* gas-phase dissociation Ru(allyl)2(CO) → Ru(allyl)(CO) + allyl: PBE0-D3(BJ)//ωB97X-D3(BJ) (remark: not checked against measurements) bond dissociation energy at 0 K 2.78 eV
* reaction SbH2I(g) → SbHI(g) + H(g): CCSD(T)//ωB97X-D3(BJ) (remark: not checked against measurements) bond dissociation energy at 0 K 2.66 eV
* the gas-phase dissociation NbO(NH2)2 → Nb(NH2)2 + O: PBE0-D3(BJ)//ωB97X-D3(BJ) (remark: not checked against measurements) bond dissociation energy at 0 K 7.59 eV
* gas-phase dissociation MoCpCl(CO) → MoCpCl + CO: r²SCAN-D4//ωB97X-D3(BJ) (remark: not checked against measurements) bond dissociation energy at 0 K 1.75 eV
* gas-phase dissociation HfCp2Br → HfCp2 + Br: B2GP-PLYP-D3(BJ)//ωB97X-D3(BJ) (remark: not checked against measurements; a ground state's spin is unsure) bond dissociation energy at 0 K 4.91 eV
* dissociation of gaseous B(SiH3)3 into B(SiH3)2 and SiH3: CCSD(T)//ωB97X-D3(BJ) (remark: not checked against measurements) bond dissociation energy at 0 K 3.46 eV
* the gas-phase dissociation W(CO)5(N2) → W(CO)5 + N2: B2GP-PLYP-D3(BJ)//ωB97X-D3(BJ) (remark: not checked against measurements) bond dissociation energy at 0 K 1.12 eV
* gas-phase dissociation BMe(OH)2 → BMe(OH) + OH: B2GP-PLYP-D3(BJ)//ωB97X-D3(BJ) (remark: not checked against measurements) bond dissociation energy at 0 K 6.25 eV
* gas-phase dissociation InH2Ph → InHPh + H: CCSD(T)//ωB97X-D3(BJ) (remark: not checked against measurements) bond dissociation energy at 0 K 3.06 eV
* reaction TiH2F(g) → TiHF(g) + H(g): r²SCAN-D4//ωB97X-D3(BJ) (remark: not checked against measurements) bond dissociation energy at 0 K 2.65 eV
* the gas-phase dissociation BH(NHMe)2 → B(NHMe)2 + H: B2GP-PLYP-D3(BJ)//ωB97X-D3(BJ) (remark: not checked against measurements) bond dissociation energy at 0 K 4.51 eV
* gas-phase dissociation AsH2(OEt) → AsH2 + OEt: r²SCAN-D4//ωB97X-D3(BJ) (remark: not checked against measurements; a structure keeps a stray imaginary mode) bond dissociation energy at 0 K 2.59 eV